Simulation summary

Hf$_{0.5}$Zr$_{0.5}$O$_{2}$-on-SiO$_{2}$ dielectric stack on the (001) surface of silicon, Si atom (bonded to 1 O at 1.70 Å and 2 Si at 2.42 to 2.43 Å; 0.0 Å from the defect's centre; 0.1 Å into the Si from the Si/SiO2 interface at the channel's lower face) at a Si dangling bond (backed by two Si and one O) (charge -1; 0.1 Å into the Si from the Si/SiO2 interface at the channel's lower face) in a stack | PBEsol ΔSCF on HSE06 geometries (remark: atoms' shifts narrowly missed their lab check; one small model of the interface; the frozen core made Si's shifts 12% too large in test molecules) | Si 2p BE shift vs. the same atom without the defect -1.37 eV | contribution of initial-state effects to the silicon 2p XPS shift compared with the same atom without the defect -1.04 eV | Si 2p ΔBE, final-state part (with defect minus without, same atom) -0.33 eV
nitrided SiO2 on Si(001), Si atom (bonded to 1 N at 1.75 Å, 1 S at 2.16 Å and 2 Si at 2.34 to 2.36 Å; bonded to the added S; 1.2 Å into the Si from the interface) at a regular Si-Si bond with added S (charge 0; 0.9 Å into the Si from the interface) in a stack | r2SCAN ΔSCF on HSE06 geometries (remark: atoms' shifts narrowly missed their lab check; one small model of the interface; the frozen core made Si's shifts 12% too large in test molecules) | Si 2p BE shift vs. the same atom without the defect 0.39 eV
SiO$_{2}$ on polar 4H-SiC surfaces, Si atom (bonded to 3 C at 1.90 to 1.95 Å and 1 Si at 2.51 Å; 1.9 Å from the defect's centre; 3.2 Å into the 4H-SiC from the interface at the Si face (0001) of 4H-SiC) at a C vacancy (charge -2; 1.3 Å into the 4H-SiC from the interface at the Si face (0001) of 4H-SiC) in a stack | PBEsol ΔSCF on HSE06 geometries (remark: atoms' shifts narrowly missed their lab check; one small model of the interface; the frozen core made Si's shifts 12% too large in test molecules) | Si 2p BE shift vs. the same atom without the defect -1.76 eV | contribution of initial-state effects to the silicon 2p XPS shift compared with the same atom without the defect -1.46 eV | Si 2p ΔBE, final-state part (with defect minus without, same atom) -0.30 eV
HfO2/SiO2 on Si(001), Si atom (bonded to 1 O at 1.65 Å and 3 Si at 2.33 to 2.37 Å; bonded to the added O; 1.9 Å into the Si from the Si/SiO2 interface at the channel's upper face) at interstitial O (charge 0; 0.8 Å into the Si from the Si/SiO2 interface at the channel's upper face) in a stack | PBEsol ΔSCF on HSE06 geometries (remark: atoms' shifts narrowly missed their lab check; one small model of the interface; the frozen core made Si's shifts 12% too large in test molecules) | Si 2p core-level binding-energy shift ΔE$_{B}$ from the average peak position inside the pristine silicon 0.60 eV | silicon 2p chemical shift excluding final-state screening, referred to the average photoemission line inside the Si without the defect 0.25 eV | final-state relaxation part of the Si 2p chemical shift vs. the average line inside defect-free silicon 0.35 eV